Calculated properties

| formula | functional | nearest surface Mo distance from adsorbate C [Å] | nearest surface Mo distance from adsorbate N [Å] | length of the longest C-N bond within the adsorbed species [Å] |
|---|---|---|---|---|
| CH3N(CH2)CH3 adsorbed on Mo(110) | rev-vdW-DF2 | 2.30 | 2.24 | 1.50 |